Simulation summary

- orthorhombic lanthanum rhodium cobalt arsenide (La2RhCo3As4) (C222), Si substitutional on As (site 1 of 3), 1 out of 12: DFT (PBEsol) electronic DOS in a window of about ±0.4 eV centered on the Fermi energy 0.628 states/eV per atom, electron spin polarization in an energy window around EF 5.22 %, net spin magnetization integrated over the cell 2.29 Bohr magnetons, maximum atom-resolved spin moment 0.693 Bohr magnetons
- monoclinic InGa5Se2S4 (Cm), freestanding sheet, 1-layer: rVV10 E_f -0.59 eV/atom
- Ga6N3P2As (C222): DFT (PBEsol) bulk modulus B 118 GPa
- hexagonal niobium copper phosphide (Nb6CuP2) (P-62m): DFT (PBEsol) E_f -0.48 eV/atom
- monoclinic Cs2Al2P2S (C2/m), (1 1 0) surface, d_slab = 11.2 Å: DFT-LDA (remark: doubtful: it includes the strain energy of another functional's geometry) surface energy σ 0.47 J/m2
- monoclinic yttrium gallium germanide (Y5GaGe3) (Cm): MACE-MPA-0 (machine-learned potential) aggregate shear-wave velocity VS 2.862 km/s, Debye characteristic temperature from elastic data 326.0 K
- trigonal RuCo2Ag intermetallic (P3m1), (11-20) surface, d_slab = 6.6 Å: DFT (PBEsol) magnetic moment 0.82 μB/atom
- cubic CsKSiH6 (F-43m): r2SCAN meta-GGA electron effective mass 0.45 mₑ
- monoclinic CdAl4As2P2S (Pm): PET-OMAD-S (machine-learned potential) E_f -0.53 eV/atom
- tetragonal YCuOSe (P4/nmm), (1 0 0) surface, d_slab = 5.8 Å: HISS computed smallest direct gap 1.471 eV [measured: bulk YCuOSe (P4/nmm): optical gap 2.58 eV (polycrystal, bulk)]
- trigonal sodium thorium arsenide (Na2ThAs2) (P-3m1), neutral Na vacancy, supercell size: 45 atoms, reference: pure elements: SevenNet-l3i5 (machine-learned potential) ΔEf 0.88 eV
- FeCo3Pd2 (P3m1), (11-20) surface, 5.2 Å film: HSEsol (remark: doubtful: it includes the strain energy of another functional's geometry) surface energy σ 1.91 J/m2